Simulation summary

| formula | system | functional | remark | ionization energy [eV] |
|---|---|---|---|---|
| InSe | 2D sheet | r2SCAN | - | 6.24 |
| SnS2 | sheet, +2% uniaxial strain along a shortest lattice vector | PBEsol | - | 6.77 |
| ZrNCl | 2D sheet, +0.75% in-plane uniaxial strain perpendicular to the shortest lattice vector | PBEsol | - | 6.67 |
| In3Al2GaS6 | 2D sheet | PBEsol | doubtful | 6.72 |
| Sn2GeCdO4 | sheet, on the lattice of Sn2GeZnO4 | PBEsol | doubtful | 4.43 |
| Bi2Te3 | 2D sheet, biaxially strained in plane by -1% | PW91 | doubtful: the k-points may have missed a band edge, or a crossing of bands | 5.43 |
| GeBi2Te4 | 2D sheet, uniaxial ε = +2% along the shortest lattice translation | r2SCAN | doubtful | 4.78 |
| ZrSSe | 2D sheet | PBEsol | doubtful | 5.75 |